First-principles data

At the r2SCAN+rVV10 level, InSe [I4/mmm] shows a magnetic moment of 0.00 μB per atom.
According to the study of adsorption in HSE06+D4 (starting from r2SCAN's structures), the (110) surface of Nb7Te6 [P-1] has an adsorption energy of H by HSE06+D4 of -0.39 eV.
According to r2SCAN+rVV10, LiBiBr4 [P2/c, No. 13] has a shear modulus of 10 GPa and a Young's modulus of 27 GPa.
According to r2SCAN, the (312) surface of Nb6OsPd [I4/mmm] has a surface energy of 2.58 J/m².
According to r2SCAN+rVV10, Li2SrI4 [Cmmm, No. 65] has a magnetic moment of 0.00 μB per atom.
According to r2SCAN, Sr2Cu3 [Cmcm, No. 63] has a density of 4.93 g/cm³, an energy above competing phases of 40 meV/atom, a cohesive energy of 3.08 eV/atom and a states at Fermi level of 0.47 per eV per atom.
At the r2SCAN level, LiBa15Zr10O35 [I-4, No. 82] (NSP calculation) shows a volume of 15.9 Å³ per atom.
At the RPBE level, the (20-1) surface of In5Bi2Te [Cm] shows a surface energy of 0.14 J/m².
According to a search for surface states (r2SCAN+rVV10), Mg4Te3S [Pmm2] (remark: may differ on a face or cut of like energy) has a calculated reach of empty surface states into the gap of 0.00 eV, a calculated reach of filled surface states into the gap of 0.00 eV and a calculated part of the gap that surface states fill of 0.00 eV.
At the r2SCAN level, the Ta2Mo5 (0001) surface [R-3m, No. 166] shows a work function of 3.89 eV.
According to r2SCAN+U, the SrV3O7 (001) surface [Pmmn, No. 59] has a surface energy of 0.71 J/m².
According to r2SCAN, the HfBeSi (20-23) surface [P63/mmc, No. 194] has a surface energy of 2.24 J/m².
According to r2SCAN, CuPt-ordered GaAlAs2 [R3m, No. 160] has a volume of 22.8 Å³ per atom.
At the r2SCAN+U+rVV10 level, LiCuMnCl4 [Imma] shows a density of 3.24 g/cm³ and an energy above competing phases of 10 meV/atom.
At the r2SCAN level, Ba2MgO3 [C2/c, No. 15] shows an elongation of the equilibrium shape of 1.08, a flatness of the equilibrium shape of 1.13, a share of the equilibrium shape on its main form of face of 25 %, a mean surface energy of the equilibrium shape of 0.74 J/m², a formation energy of a 5 nm particle of -2.694 eV per atom and a sphericity of the equilibrium shape of 0.921.
At the r2SCAN level, the ZrCo2B2 (112) surface [I4/mmm, No. 139] (NSP calculation) shows a work function of 4.56 eV.
At the r2SCAN level, TiNbGaC [P-3m1] shows a shear modulus of 118 GPa and a Young's modulus of 288 GPa.
At the r2SCAN level, Fe4Ir [I4/m, No. 87] shows a bulk modulus of 206 GPa.
At the r2SCAN with spin-orbit coupling level, AgCuZnSiTe4 [I-4] shows a band gap by r2SCAN with spin-orbit coupling of 0.30 eV.
According to r2SCANh, Ga2GeS [I-42d] has a volume of 21.9 Å³ per atom.
According to r2SCAN, Rh5Ir3 [P4/mmm, No. 123] has a formation energy of -0.02 eV per atom.
According to r2SCAN, Ca2HfO4 [Pbam] has a density of 5.84 g/cm³, an energy above competing phases of 3 meV/atom and a cohesive energy of 6.65 eV/atom.
According to r2SCAN+U, Ca3V5O12 [R-3c, No. 167] has a formation energy of -2.85 eV per atom.
According to r2SCAN, Nb36MnSi23 [Pmm2, No. 25] (NSP calculation) has a density of 7.06 g/cm³, a cohesive energy of 6.37 eV/atom and a states at Fermi level of 0.562 per eV per atom.